Calculated properties

When C$_2$H$_9$N$_5$O$_7$ (space group #2) is calculated with r2SCAN+rVV10, the compression modulus is 29 GPa.